Calculated properties

crystal & system & method & remark & ⁷¹Ga quadrupolar coupling constant C_Q [MHz] \\
\hline
low-density a-InGaZnO$_{4}$ model with ρ = 5.24 g·cm⁻³ & Ga atom (bonded to 4 O; 3.81 Å from the defect) at interstitial H (charge +1; as a hydroxyl; nearest metals Ga at 2.4 Å, Ga at 2.5 Å, Ga at 2.5 Å, Ga at 2.6 Å and Zn at 2.8 Å) & LAK on r2SCAN geometries & such values missed their lab check; a learned potential made the glass & 18.7 \\